| compound | system | theory | min. Ta-Ir interatomic distance, d_min [Å] | Ta solute Bader net charge [e] | change in grain boundary normal expansion with respect to the clean boundary [Å] |
|---|---|---|---|---|---|
| Ta at the Σ5 (310)[001] symmetric tilt grain boundary in fcc Ir | substituting for Ir, 4.28 solute atoms per nm² | r2SCAN | 2.64 | 1.79 | 0.06 |